First-principles data

MgZn3S4 in P-43m, (331) surface by DFT (r2SCAN) -> surface energy 0.77 J/m2
stannite CdAg2GeSe4 in I-42m by DFT (r2SCAN) -> formation energy -0.37 eV/atom
Cu2PtSc3 in P-3m1 by DFT-PBEsol -> density 7.53 g/cm³, energy above competing phases 1 meV/atom, states at Fermi level 0.64 per eV per atom
VHo3O6 in R-3 by DFT (r2SCAN) -> density 8.00 g/cm³, energy above competing phases 24 meV/atom
AlCu2La2 in C2/c by DFT (r2SCAN) -> formation energy -0.29 eV/atom
ZnEr2Ge3 in Pnma by DFT (r2SCAN) -> rise of the highest Raman-active line for 1% of linear compression 9.72 cm⁻¹
Bi2LaO4I in P4/mmm, temperature: 300, mass of: I, mass: 35.5 by Boltzmann equation in r2SCAN+rVV10, with I's mass set to 35.5 -> share of the lattice thermal conductivity that is tunnelling between modes at 300 K by the Boltzmann equation in r2SCAN, with one element's mass changed 3.38 %, share of the heat-carrying phonons' scattering that is by four-phonon collisions at 300 K by the Boltzmann equation in r2SCAN, with one element's mass changed 8.0 %, free path beyond which half of the heat is carried at 300 K by the Boltzmann equation in r2SCAN, with one element's mass changed 21.2 nm, lattice thermal conductivity along a at 300 K by the Boltzmann equation in r2SCAN, with one element's mass changed 8.75 W/(m K), lattice thermal conductivity along b at 300 K by the Boltzmann equation in r2SCAN, with one element's mass changed 8.75 W/(m K), lattice thermal conductivity along c at 300 K by the Boltzmann equation in r2SCAN, with one element's mass changed 1.46 W/(m K)
SrO3 in Aea2 by r2SCANh -> formation energy -1.49 eV/atom
FeSi-type chromium monosilicide by DFT (r2SCAN) -> bulk modulus 159 GPa
Sc4SbTe3 (10-11) in P6_3/mmc by r2SCAN+rVV10 -> surface energy 0.91 J/m2
Cu2GeSeS2 in Cc by DFT (r2SCAN) -> magnetic moment 0.00 μB/atom
Co3ZrSi2 in C2/m by r2SCAN+rVV10, for the best-conducting or the mean polarisation (remark: above a zero of ε1 at 2.41 eV that is too damped to count) -> energy of the lowest plasmon for the best-conducting or the mean polarisation 19.91 eV
Zn2Te3O8 (001) in C2/c by DFT (r2SCAN) -> surface energy 0.37 J/m2
Bi4Te in P-3m1 by r2SCAN+rVV10 -> free path beyond which half of the heat is carried at 300 K by the Boltzmann equation in r2SCAN 18.1 nm, share of the heat-carrying phonons' scattering that is by four-phonon collisions at 300 K by the Boltzmann equation in r2SCAN 22.1 %
TiGe2O6 in P4_2/mnm by DFT (r2SCAN) -> formation energy -2.29 eV/atom
Ga4Sb3P in P-43m by hybrid DFT (HSE06) -> calculated least direct gap 0.90 eV, calculated band gap with spin-orbit coupling 0.36 eV